Formula; Space group; Method; Density of states N(E) averaged over approximately E_F ± 0.2 eV [states/eV per atom]
Nb4Mo2C3; P3m1; SCAN; 0.414